First-principles data

When a Zr atom (in C2H7NOZr; bonded to O and N, and to 3 O of the surface) of the adsorbed product of the step (O)2Zr(NMe2)2* + H2O → (O)2Zr(NMe2)(OH)* + HNMe2 (earlier: Zr(NMe2)4 binds at O-H and loses NMe2 as HNMe2, then the grafted group loses NMe2 as HNMe2 to another O-H) on monoclinic ZrO2(-111) hydroxylated to 4.5 bridged OH groups/nm² (adsorbed at an areal density of 0.75/nm²) is calculated with r²SCAN ΔSCF on r²SCAN+rVV10 geometries (remark: not checked against measurements; the product may have lower forms; less sure for a transition metal in a compound), the core-level Zr 3d5/2 binding-energy shift (relative to Zr bonded to 4 N in gaseous Zr(NMe2)4) is 0.54 eV, the initial-state part of the Zr 3d5/2 shift (relative to Zr bonded to 4 N in gaseous Zr(NMe2)4) is 1.03 eV and the final-state (screening) part of the Zr 3d5/2 shift (relative to Zr bonded to 4 N in gaseous Zr(NMe2)4) is -0.49 eV.